Simulation summary

formula, symmetry, case, functional, remark, result
otherwise clean Ge(001)-2×1, -, "reaction BH2* → BH* + H* (decomposition of an adsorbed fragment; the group's H moves to a surface Ge atom that is three or more bonds from its site, and its B atom bonds to a surface Ge atom that is two bonds from its site) at the two atoms of one dimer (Ge-BH2 and Ge-H), 2.56 nm² cell", r²SCAN+rVV10, not checked against measurements; the surface rearranged as it relaxed, reaction energy for forming the product at the most favorable site found 0.01 eV
a-InGaZnO (In:Ga:Zn = 3:1:2), -, "O atom (neighbours Zn at 1.79 Å (which has 3 O), In at 2.06 Å (5 O), In at 2.06 Å (5 O); 3.19 Å from the defect) at an O vacancy (charge +2; the missing O was bonded to 2 In, 1 Ga and 1 Zn; nearest metals In at 2.1 Å, In at 2.3 Å, Ga at 2.4 Å, Zn at 2.9 Å and Ga at 3.3 Å)", HSE06 on r²SCAN geometries, such values missed their lab check; a learned potential made the glass; includes a lasting rearrangement of the glass, C_Q(¹⁷O) 5.54 MHz; asymmetry parameter η of the electric field gradient tensor 0.28
monoclinic ZrO2, P2_1/c, "Cu interstitial defect, Δμ_i = 0 for all elements, relative to the elemental phases", HSE06, a lower state may be missing; not checked against measurements, formation energy (E_F = E_g/2) 2.00 eV; favored charge state for the Fermi level at the gap center 1 e; formation energy at the VBM for charge state +3 -3.98 eV; formation energy at the VBM for charge state +2 -3.14 eV; formation energy at the VBM for charge state +1 -0.64 eV; formation energy at the VBM for charge state -1 8.66 eV
gas-phase reaction AlBr2Cl → AlBrCl + Br, -, -, ωB97M(2)//PBE0-D3(BJ), not checked against measurements, reaction enthalpy at 298 K 410.0 kJ/mol